Calculated properties

At the DFT (PBEsol) level, a perovskite (SrTiO3)_4 cell with 1 Sr missing and Nb occupying 2 of the Ti positions (lowest arrangement found, stress-free, space group C2) (remark: not checked against measurements) shows a theoretical energy gap of 2.02 eV.

According to DFT-LDA, ZB AlN:Ti,C (4.17% of cations replaced by Ti, 4.17% of anions by C) (stress-free, one quasi-random Al46Ti2C2N46 cell) (remark: the same calculation in HSE06 missed its lab check) has a theoretical energy gap (counting any defect levels) of 2.73 eV.

According to HSE06 on r2SCAN+rVV10 geometries, perovskite SrTiO3 with 1 In for Ti and 1 Ta for Ti in 8 formula units (lowest arrangement found, stress-free, space group P1) (remark: not checked against measurements; functionals give different space groups) has a theoretical energy gap of 3.50 eV.

At the r2SCAN+rVV10 level, polar orthorhombic (Pca21) HfO2 with Ga on 12.5% of the cation sites and Nb on 12.5% of the cation sites (stress-free, one quasi-random Hf24Ga4Nb4O64 cell) (remark: not checked against measurements) shows a theoretical energy gap (counting any defect levels) of 3.40 eV.

According to DFT (PBEsol), TiO2 (anatase, 8 f.u. cell, 4 Hf in place of Ti) (one quasi-random cell, stress-free, space group P21) (remark: not checked against measurements) has a theoretical energy gap of 2.34 eV.

According to HSE06 on r2SCAN+rVV10 geometries, polar ZrO2 (Pca2_1, No. 29) with 12.5% overall cation-site La occupancy built up by successively filling adjacent cation layers parallel to the bc plane and 3.12% of the O positions left empty to compensate (stress-free, Zr28La4O62 cell, lowest unconstrained path found for polarization reversal in 32 formula units) (remark: a more distorted form of the stress-free polar phase is lower) has a theoretical energy gap (at the transition state) of 4.62 eV.

At the HSE06 on r2SCAN+rVV10 geometries level, the polar Pca2₁ phase of Hf0.5Zr0.5O2 with 6.25 cat.% Ca and compensating vacancies on 3.12% of O sites (stress-free, one quasi-random Hf15Zr15Ca2O62 cell, lowest unconstrained path found for polarization reversal in 32 formula units) shows a theoretical energy gap (at the transition state) of 5.19 eV.

At the DFT-LDA level, polar orthorhombic (Pca21) Hf0.5Zr0.5O2 with C on 6.25% of the cation sites (stress-free, one quasi-random Hf15Zr15C2O64 cell) (remark: not checked against measurements) shows a theoretical energy gap (counting any defect levels) of 3.62 eV.

According to HSE06 on r2SCAN+rVV10 geometries, rock salt Al0.67Sc0.33N with Ca on 4.17% of the cation sites and Si on 4.17% of the cation sites (stress-free, one quasi-random Al28Sc16Si2Ca2N48 cell) (remark: this method missed its lab check) has a theoretical energy gap (counting any defect levels) of 2.26 eV.

According to HSE06 on r2SCAN+rVV10 geometries, the polar Pca2₁ phase of ZrO2 with 6.25 cat.% Y and compensating vacancies on 1.56% of O sites ((001) film at 0% biaxial strain, one quasi-random Zr30Y2O63 cell, lowest unconstrained path found for polarization reversal in 32 formula units) has a theoretical energy gap (at the transition state) of 5.24 eV.

At the DFT-LDA level, Si-doped layered hexagonal AlN with charge-compensating cation vacancies (Si on 6.25%, vacancies on 2.08% of cation sites), layers held flat (stress-free, one quasi-random Al44Si3N48 cell) (remark: the same calculation in HSE06 missed its lab check) shows a theoretical energy gap (counting any defect levels) of 3.38 eV.

At the HSE06 on r2SCAN+rVV10 geometries level, ZrO2:(Ta,N) in the polar Pca2₁ phase, 12.5% cation-site Ta and 6.25% anion-site N (stress-free, one quasi-random Zr28Ta4O60N4 cell, lowest unconstrained path found for polarization reversal in 32 formula units) shows a theoretical energy gap (at the transition state) of 4.79 eV.